We ran PBE on NbTi2CN2 in No. 139 and found that its theoretical band gap Eg is 0.0 eV.
We ran MEAM (force field) on MoSi2-type PdTi2 in No. 139 (+1.5% biaxial strain in the (001) plane, other dimensions held) (remark: doubtful: it relaxed to a cell whose proportions differ from the given one's by over 8%; without LO-TO splitting) and found that its top zone-centre optical mode is 254 cm^-1.
We ran revPBE+D3(BJ) on rocksalt MgSe in No. 225 and found that its orientationally averaged effective hole mass (harmonic average) is 0.363 m₀.
When HfSiC2 in P3m1 (-0.8% biaxial strain in the (0001) plane) is calculated with PBEsol, the modulus of rigidity (Hill average) is 59.08 GPa, the Young's modulus (Voigt–Reuss–Hill average) is 159.4 GPa, the elastic stiffness c11 is 294.2 GPa, the elastic stiffness c12 is 102.5 GPa and the elastic stiffness c13 is 133.9 GPa.